When TaSbO5 (Pm) is calculated with DFT-PBEsol, the V/N is 13.7 Å3/atom. When Fe2CoCu (P2/m) is calculated with EAM (force field), the V/N is 11.6 Å3/atom. When Hf2CN (P4/mmm) is calculated with DFT-PBE, the lattice constant a is 3.247 angstrom, the c-axis length is 4.589 angstrom, the density ρ is 13.15 g cm⁻³, the average nearest-neighbor distance ⟨dNN⟩ is 2.295 angstrom, the shortest center-to-vertex distance in the C coordination polyhedron is 2.295 angstrom and the longest C bond length in the first coordination shell is 2.296 angstrom. We ran DFT (LDA) on CeYCo4Si4 (C2/m) ((001) biaxial strain, ε = -1%) and found that its longest Si bond length in the first coordination shell is 2.461 angstrom and its strain perpendicular to the (001) plane is 0.779 %. We ran DFT-PBE on Sc2TaNbN4 (P3m1) and found that its lattice constant a is 3.088 angstrom, its c-axis length is 21.24 angstrom, its density ρ is 7.949 g cm⁻³, its average nearest-neighbor distance ⟨dNN⟩ is 2.206 angstrom, its shortest center-to-vertex distance in the Sc coordination polyhedron is 2.191 angstrom and its longest Sc bond length in the first coordination shell is 2.257 angstrom. We ran PBEsol+D3(BJ) on a two-dimensional (2D) nanosheet of BiCl3 and found that its calculated lowest direct band-gap energy E_dir is 3.409 eV. We ran DFT-PBE on a two-dimensional (2D) nanosheet of ordered AlSe0.75S0.25 and found that its calculated bandgap energy is 2.00 eV. We ran DFT-r2SCAN on Zn4SiGe3N8 (P1) and found that its mh* (harmonic average over directions) is 1.238 m_e. When ZrTiV2O8 (Imm2) is calculated with DFT (LDA), the V/N is 10.3 Å3/atom. We ran DFT-PBEsol on GaAlB2N4 (P3m1) ((0001) biaxial strain, ε = -1.5%) and found that its V/N is 8.1 Å3/atom. We ran rVV10 on FeBr3 (R-3) (remark: without LO-TO splitting) and found that its highest optical phonon frequency at Γ is 203 cm-1. We ran DFT-PBEsol on SrTi2HfO6 (R32) and found that its calculated bandgap energy is 0.00 eV.